First-principles data

Au on V's site in V2N [P-31m] was studied in r2SCAN meta-GGA, where its q_Bader(Au) equals -0.66 e, its Au magnetic moment equals 0 Bohr magnetons, its relaxation volume ΔV_rel equals 7.3 Å^3, its closest Au-N contact equals 2.25 Å and its closest Au-V contact equals 2.60 Å. Within r2SCAN meta-GGA, an additional gold atom in the amorphous NbN matrix (geometry-optimized from the largest cavities, site average) (remark: a learned potential made the glass) is found to have a QB(Au), relaxed site of -0.72 e, a QTAIM atomic volume of Au at the equilibrium position of 21.8 Å^3, a μ(Au) at the equilibrium site of 0 Bohr magnetons and a shortest interatomic distance from Au after relaxation of 2.45 Å.